Computed values

| compound | case | method | remark | result |
|---|---|---|---|---|
| amorphous Ga-Zn-O with Ga:Zn = 5:1 | O atom (bonded to 2 Ga and 1 Zn; 3.47 Å from the defect) at an O vacancy (charge 0; the missing O was bonded to 3 Ga; nearest metals Ga at 1.6 Å, Ga at 1.7 Å, Ga at 2.3 Å, Ga at 3.2 Å and Ga at 3.3 Å) | DFT-r2SCAN | not checked against measurements; a learned potential made the glass; includes a lasting rearrangement of the glass; with the core hole its sign may differ | initial-state oxygen 1s core-electron binding energy minus its mean value in the film without defects -0.40 eV; initial-state oxygen 1s core-electron binding energy minus that of the same atom without the defect -0.08 eV |
| single-silanol-terminated (101) surface of α-cristobalite SiO₂ with a hydroxyl density of 4.9 nm⁻² | etch step (*NH)(*O)2SiF + HCl(g) → (*NH)(*O)SiClF + *OH (HCl breaking the Si-O back bond; NH in place of one of the site's O neighbours), 1.63 nm² cell | HSE06-D3(BJ)//r2SCAN+rVV10 | not checked against measurements | pre-reaction adsorption energy (negative = favorable) -0.35 eV; product energy relative to the separated reactants 0.78 eV; E(product) − E(separated reactants) at the best site found 0.14 eV |